Calculated properties

tetragonal KNa₄Ca₄(AsO₄)₄F (space group #82) was studied in PBEsol, quasi-harmonic to first order, where its mean linear thermal expansion at 300 K by PBEsol equals 19.0 10⁻⁶/K, its mean Grüneisen parameter at 300 K by PBEsol equals 1.47 and its thermal pressure coefficient at 300 K by PBEsol equals 3.60 MPa/K.